First-principles data

1. monoclinic HfO2, vanadium incorporated on the Hf sublattice, charge +2, spin 1/2, about C1 symmetry, nucleus: V with 6 O at 1.73 to 2.25 Å, part of the defect, 2.85 Å from the atom with the most spin: PBEsol on HSE06 geometries (remark: not checked against measurements; a lower, rearranged state exists) quadrupole coupling eQVzz/h of ⁵¹V -2.93 MHz
2. 4H-SiC in P63mc, Cl incorporated on the C sublattice paired with vanadium incorporated on the Si sublattice, 4H polytype, charge +3, spin 1/2, on the quasi-cubic site of C and the quasi-cubic site of Si, about Cs symmetry, nucleus: V with 4 C at 1.88 to 2.22 Å, 1 Cl at 2.47 Å and 3 Si at 2.57 to 2.62 Å, part of the defect and with the most spin: PBEsol on HSE06 geometries (remark: not checked against measurements) quadrupole coupling eQVzz/h of ⁵¹V -8.93 MHz
3. wurtzite AlN in P63mc, vanadium incorporated on the Al sublattice, charge 0, spin 1, about C3v symmetry, nucleus: V with 4 N at 1.96 to 2.01 Å, part of the defect and with the most spin: DFT-HSE06 (remark: not checked against measurements) quadrupole coupling eQVzz/h of ⁵¹V -0.11 MHz
4. β-Si3N4, vanadium incorporated on the Si sublattice, charge -2, spin 3/2, about Cs symmetry, nucleus: V with 4 N at 1.98 to 2.00 Å, part of the defect and with the most spin: DFT-HSE06 (remark: not checked against measurements) quadrupole coupling eQVzz/h of ⁵¹V 8.45 MHz, field-gradient asymmetry η 0.86